[ωB97X-D3(BJ)] saddle point for the gas-phase PtF₆ + SiH₂I₂ → PtF₅I + SiH₂FI ligand-exchange reaction, 2-step triplet route, step 2: Si-F distance (bond that the reaction forms) = 1.65 Å, Si-F Mayer bond order (bond that the reaction forms) = 0.85
[ωB97X-D3(BJ)] WOF₃I···SiH₂FI product complex formed by gas-phase ligand exchange between WOF₄ and SiH₂I₂, S = 0: Si-F distance (bond that the reaction forms) = 1.64 Å, Si-F Mayer bond order (bond that the reaction forms) = 0.91
[ωB97X-D3(BJ)] transition state for the gas-phase protolysis reaction SiF₃OCH₃ + CH₃OH → SiF₂(OCH₃)₂ + HF, reaction path with 2S+1 = 1: Si-F distance (breaking bond) = 2.00 Å, Si-F Mayer bond order (breaking bond) = 0.53, H-O distance (breaking bond) = 1.15 Å, H-O Mayer bond order (breaking bond) = 0.53, Si-O distance (forming bond) = 1.75 Å, Si-O Mayer bond order (forming bond) = 0.84